Computed values

| formula | theory | valence offset (film less substrate) [eV] | conduction offset (film less substrate) [eV] |
|---|---|---|---|
| P4₂/mnm MgF₂(100) with a P2₁2₁2₁ GeF₂(011) overlayer | r2SCAN+rVV10 with HSE06 band edges | 3.93 | -0.561 |
| Fm3̄m SnTe(110) with a Pnma LaGaO₃(001) overlayer | r2SCAN+rVV10 with HSE06 band edges | -3.48 | 1.77 |
| I-42d AgAlSe2(110) on Fd-3m Ge(111) | r2SCAN+rVV10 with HSE06 band edges | -1.60 | 0.0394 |
| 4H SiC(101̄0) with a P3̄m1 TiS₂(0001) overlayer | r2SCAN+rVV10 with HSE06 band edges | 1.59 | -0.940 |
| Fd-3m Ge(111) on P213 RuSi(100) | r2SCAN+rVV10 with HSE06 band edges | 0.0941 | 0.0687 |
| Fm3̄m CaS(100) with a F4̄3m BeSe(110) overlayer | r2SCAN+rVV10 with HSE06 band edges | -0.0585 | -0.118 |
| P3̄m1 CaMg₂Sb₂(0001) with a P2₁/c La₂SiO₅(010) overlayer | r2SCAN+rVV10 with HSE06 band edges | -4.15 | 0.916 |
| F4̄3m CdTe(111)B with a P3̄m1 SrMg₂Sb₂(0001) overlayer | r2SCAN+rVV10 with HSE06 band edges | 0.739 | 0.743 |